Computed values

- C30H18N6 in P-1: r2SCAN+rVV10 average QTAIM atomic volume of C 9.9 Å^3, average QTAIM atomic volume of H 6.2 Å^3, average QTAIM atomic volume of N 19.9 Å^3
- Ir2TaSi in Cmcm: r2SCAN Re εr at 633 nm wavelength 14, imaginary permittivity ε″ at 633 nm 29
- ScMgSe2 in R-3m: r2SCAN intensity reflection coefficient at 450 nm 19 %, intensity reflection coefficient at 550 nm 13 %, intensity reflection coefficient at 633 nm 10 %, intensity reflection coefficient at 650 nm 11 %
- YbMgGe in Pnma: r2SCAN (remark: metallic, and in good metals electrons carry most of the heat) Pugh ratio (K/G) 1.34, compressional wave velocity 4.09 km/s, transverse elastic wave velocity vt 2.50 km/s, average sound speed v_avg 2.76 km/s, Debye temp. 292 K, minimum lattice thermal conductivity 0.64 W m⁻¹ K⁻¹